Calculated properties

When an O atom (bonded to 1 In, 1 Ga and 1 Zn; 2.87 Å from the defect) at interstitial H (charge +1; as a hydroxyl; nearest metals Ga at 2.5 Å, Ga at 2.6 Å, In at 2.9 Å, In at 3.3 Å and Zn at 3.5 Å) in amorphous In-Ga-Zn oxide (In:Ga:Zn = 1:3:2) is calculated with r2SCAN (remark: not checked against measurements; a learned potential made the glass; without the cell's charged background, about 0.2 eV higher per unit of positive charge; with the core hole its sign may differ), the O 1s binding energy shift without final-state effects, relative to the O average in the defect-free film is 0.21 eV and the initial-state O 1s core-level shift (CLS) from the same atom's binding energy in the pristine structure is 0.37 eV. When interstitial H near the interface of amorphous Al2O3 on amorphous InGa3Zn2O8 (6.4 Å into the amorphous InGa3Zn2O8 from interface 1, bonded to 1 O at charge +1, bonded to 2 Zn at charge -1, Fermi level at the VBM of amorphous InGa3Zn2O8, against H2 molecules) is calculated with HISS (remark: one site in one model; not checked against measurements), the formation energy, charge state +1 is -3.93 eV and the formation energy, charge state -1 is 4.27 eV. We ran r²SCAN+rVV10 on free-standing defect-free h-BN monolayer with one Ni adatom, at 4% biaxial tensile strain (transition state for permeation through the layer) and found that its d_⊥ from the sheet mid-plane is 0.36 Å, its electrons lost by Ni according to Bader charge analysis is 0.21 e, its Hirshfeld moment on Ni is 0.00 μB, its total magnetic moment is 0 μB, its shortest Ni-B distance is 1.78 Å and its shortest Ni-N distance is 1.80 Å. We ran rev-vdW-DF2 on SiFI2 adsorbed on Si-terminated IrSi(011) (axes b < a < c) (remark: this method missed its lab check; some starts fell apart, so it may be short-lived) and found that its ΔE_form (ref. HF(g), SiH4(g), HI(g), H2(g)) is -4.46 eV. We ran rev-vdW-DF2 on one Hf atom filling a single Si vacancy 4.4 Å beneath the Co/Si-terminated (100) facet of CoSi and found that its height h of Hf above the top atoms of the bare surface is -4.31 Å, its off-center displacement of Hf is 0.11 Å, its minimum Hf–Co interatomic distance is 2.48 Å, its minimum Hf–Si interatomic distance is 2.74 Å, its atoms-in-molecules (AIM) charge of hafnium is 1.32 e and its max. host atom displacement is 0.28 Å. When the reaction SiH3* + H* → SiH2* + H2(g) (elimination from an adsorbed fragment; the group's H leaves with the other site's H) at the two atoms of one dimer (Ge-SiH3 and Ge-H) on otherwise H-covered Ge(001)-2×1 (2.56 nm² cell) is calculated with HSE06-D3(BJ)//r²SCAN+rVV10 (remark: not checked against measurements), the reaction energy to the separated products at the best site found is 1.28 eV. When tetragonal P42/nmc HfO2 with Co substituting 3.12% of the cation sites and charge-compensating vacancies on 1.56% of the O sites (no applied stress, one SQS realization with cell contents Hf31CoO63) is calculated with r²SCAN+rVV10 (remark: the cell is held, and may deform if free), the average dynamical charge of Co, Born (transverse) is 2.29 e, the average dynamical charge of Hf, Born (transverse) is 5.23 e and the average dynamical charge of O, Born (transverse) is -2.61 e. We ran r2SCAN on Ta (space group Im-3m) (in hydrostatic tension) and found that its d(Ta–Ta) of the most stretched bond at a mean linear strain of 0% is 2.860 Å, its d(Ta–Ta) of the most stretched bond at a mean linear strain of 0.8% is 2.883 Å, its d(Ta–Ta) of the most stretched bond at a mean linear strain of 2% is 2.918 Å, its d(Ta–Ta) of the most stretched bond at a mean linear strain of 4% is 2.975 Å and its d(Ta–Ta) of the most stretched bond at a mean linear strain of 6% is 3.032 Å.